First-principles data

Formula & Symmetry & System & Method & Remark & Vertical excitation energy from the defect level to the CBM, initial charge state -1 [eV] \\
\hline
monoclinic HfO2 & P21/c & Zr on Hf's site next to a vacancy of O, on the O site with 4 Hf neighbours at a mean 2.20 Å, net spin 0 μB at charge 0 and 1 μB at charge -1 & HISS & such values missed their lab check & 1.59 \\